Computed values

Sr2ZnAsBi [P-1, triclinic], strontium-site calcium (3-fold site), 1 of 12 replaced by r²SCAN -> substitution energy E_sub 0.20 eV